## Ba3Y2S6 in I4/mmm, +3.38% shear strain between [100] and [001]
DFT (PBEsol) results
energy relative to the unstrained cell: 0.733 meV/atom
shear stress: 0.289 GPa

## SnSi7 in #146, at p = 3 GPa
PET-OMat-S (machine-learned potential) results
volume: 19 Å³/atom